When an O atom (of a hydroxyl; neighbours Ga at 2.00 Å (which has 6 O), In at 2.17 Å (4 O); H at 0.970 Å; 0.97 Å from the defect) at interstitial H (charge -1; as a hydroxyl; nearest metals In at 2.6 Å, Ga at 2.6 Å, Ga at 2.8 Å, In at 2.8 Å and In at 3.1 Å) in amorphous mixed oxide of indium, gallium and zinc in the atomic proportions 10:1:1 is calculated with HSE06 ΔSCF on r2SCAN geometries (remark: a learned potential made the glass; it may ionize in a larger cell; metals trap two of the electrons, and in HSE06 such forms are almost never as stable as charge +1; includes a lasting rearrangement of the glass; without the cell's charged background, about 0.2 eV higher per unit of positive charge), the O 1s binding energy relative to the average for oxygen in the defect-free film is 1.76 eV.

We ran LAK + Landauer transport on the fcc Cu(111) / 1 atomic plane of bcc W(110) / fcc Cu(111) junction (films in order from the bottom, supercell of 9/7/9 surface cells, strained ≤ 1.7% to match, close-packed rows of each film at 7° then 7° to those of the film below, no misorientation between the two leads) (remark: the same calculation in r2SCAN missed its lab check on sharp joins of pure metals; an idealized interface) and found that its area-specific resistance is 0.842 fΩ m², its electron reflection coefficient R (mean) is 48.4 % and its area-normalized Landauer conductance is 0.5748 ×10¹⁵ S/m².

We ran scalar-relativistic r2SCAN on an isolated pair of neutral Te and Re atoms (lowest electronic state found, positive if the Re end is positive) and found that its electric dipole moment μ(r = 0.9 Å) is -3.10 D, its electric dipole moment μ(r = 1 Å) is -2.35 D, its electric dipole moment μ(r = 1.1 Å) is -1.63 D, its electric dipole moment μ(r = 1.2 Å) is -1.19 D, its electric dipole moment μ(r = 1.3 Å) is -1.95 D and its electric dipole moment μ(r = 1.4 Å) is -1.35 D.

We ran r2SCAN + Landauer transport on Ti on the Ru site at the Σ3 (112)[11̄0] symmetric tilt grain boundary of CsCl-type RuAl (areal solute density 4.59 atoms/nm²) (remark: this method missed its lab check on pure metals' clean boundaries; the solute changed the boundary's structure; may not be converged) and found that its impurity-induced excess boundary resistance (resistance × area) is 1.04 fΩ m², its area-specific resistance is 1.70 fΩ m², its electron reflection coefficient R (mean) is 69.9 % and its area-normalized Landauer conductance is 0.4116 ×10¹⁵ S/m².

When Mo(C6H6)2 adsorbed on a full inhibitor layer of acetic acid (bound by AcOH → C2H3O* + O* + ½ H2; 3.9 per nm²) on bare Mo(110) (1.54 nm² cell, gas at 10 Pa) is calculated with transition-state theory on optB88-vdW//r2SCAN+rVV10 (remark: not checked against measurements; a structure isn't fully relaxed; with estimated vibrations), the log10 of the equilibrium fractional coverage by the intact molecule at 250 °C, ignoring reactions is -0.7.

We ran harmonic transition-state theory on RPBE//rev-vdW-DF2 on the reaction SiI3* → SiI2* + I* on Si-terminated C49-TiSi2(021) (axes a < c < b) (remark: the surface itself rearranges; an adsorbate has partly split; DFT didn't follow the whole path; the saddle is mainly another motion than the bond's breaking) and found that its log10 of the forward rate coefficient in s⁻¹ at 200 °C is 11.6, its log10 of the forward rate coefficient in s⁻¹ at 300 °C is 11.7 and its log10 of the forward rate coefficient in s⁻¹ at 400 °C is 11.8.

When the third saddle point on the path by which H₂SO₄ cleaves the Si–N bond of the silicon nitride model compound Si(NH₂)₃-NHSiH₃ in water (3 further explicit waters, etchant at 1 mol/L, its parts already together, associative path; at this point: H transfer) is calculated with B3LYP-D4/C-PCM, the internuclear distance of the scissile Si–N bond to the leaving group is 1.726 Å and the unsigned wavenumber of the imaginary mode is 318 cm-1.

We ran r2SCAN+rVV10 on one Cu atom on free-standing monolayer 1H-MoSe2 with a vacancy of one Mo and three of its Se neighbours (cut from the upper face) (at the transition state for passing through) and found that its z − z_mid, with z_mid the mid-plane of the sheet is -0.37 Å, its q_Bader(Cu) is 0.29 e, its Hirshfeld atomic spin moment, Cu is 0.03 Bohr magnetons, its net spin moment is 1 Bohr magnetons, its nearest-neighbour Cu–Se distance is 2.29 Å and its nearest-neighbour Cu–Mo distance is 2.96 Å.